DFT results

When BaPbTe2 (space group P4/mmm) is calculated with PET-OMAD-S (machine-learned potential), the enthalpy of formation is -1.02 eV atom⁻¹.

We ran PET-OMat-S (machine-learned potential) on Li2Ba2PBi (space group P-6m2) and found that its enthalpy of formation is -0.83 eV atom⁻¹.

We ran GGA-PBEsol on Mn4Ni3Al (space group Immm) (remark: doubtful) and found that its enthalpy of formation is -0.19 eV atom⁻¹.

When Cu3Al2GaSe6 (space group C2) is calculated with LDA (remark: doubtful: it includes the strain energy of another functional's geometry), the enthalpy of formation is -0.45 eV atom⁻¹.